beta-Si$_{3}$N$_{4}$ (0001) (clean surface), F atom (bonded to C; F-C 1.33 Å; one of 6 alike) of intact adsorbed octafluorocyclobutane, coverage 0.67 per nm² by r2SCAN ΔSCF on r2SCAN+rVV10 geometries (remark: not checked against measurements; the surface is metastable, as it has a lower form; at best metastable, as a reacted form is lower) => ΔBE_initial(F 1s) vs. F bonded to C in C$_{4}$F$_{8}$(g) 0.68 eV
clean anatase TiO$_{2}$(101), F atom (bonded to N; one of 3 alike) of intact adsorbed NF3, coverage 0.86 per nm² by r2SCAN ΔSCF on r2SCAN+rVV10 geometries (remark: not checked against measurements; at best metastable, as a reacted form is lower) => ΔBE_initial(F 1s) vs. F bonded to N in NF$_{3}$(g) 0.72 eV